Computed values

| compound | case | functional | remark | result |
|---|---|---|---|---|
| α-cristobalite SiO2(101) with 4.9 single silanols per nm² | reaction O-Zr(NEtMe)3* + NH3 → O-Zr(NH2)(NEtMe)2* + HNEtMe (co-reactant's ligand exchange; following O-H* + Zr(NEtMe)4 → O-Zr(NEtMe)3* + HNEtMe; the grafted Zr is bonded to one O and one OH of the surface), 1.63 nm² cell | r²SCAN+rVV10 | this method missed its lab check on barriers; a lower path may exist; the path ends above the lowest product, and the step's own rise may be far lower | Ea,overall incl. desorption (largest energy increase from any state to a later one) 1.42 eV |
| diffusion of F toward the bulk at the Si/Ti-terminated Ti5Si3(0001) surface | 10.4 at./nm² of adsorbed F (5 per simulation cell), surface-to-subsurface migration of the weakest-bound atom between its most stable sites, final depth up to 2.15 Å, others as surface spectators | RPBE on rescaled rev-vdW-DF2 geometries | not checked against measurements; metastable, as a structure with one of the layer's atoms under the surface lies lower | overall barrier height excluding zero-point energy 0.92 eV |
| oxygen ingress at the (111) face of palladium | 5.0 at./nm² of adsorbed O (3 per simulation cell), surface-to-subsurface migration of the weakest-bound atom between its most stable sites, final depth up to 2.15 Å, others as surface spectators | r²SCAN+rVV10 on rescaled rev-vdW-DF2 geometries | not checked against measurements | overall barrier height excluding zero-point energy 1.19 eV |
| F-terminated bixbyite In2O3(111) (3.4 F nm⁻²) | ligand transfer F* + SiCl2(CH3)2 → Cl* + SiFCl(CH3)2, which hands Cl to a top In atom (originally bonded to 3 O and 3 F), periodic surface cell, 1.78 nm² in area | ωB97M-V//r²SCAN+rVV10 | r2SCAN+rVV10 missed its lab check on barriers; a more strongly bound state lies off this path; the reagent may bind far more strongly at the surface's O | Ea,overall (largest rise from any state to a later one, incl. desorption) 0.76 eV |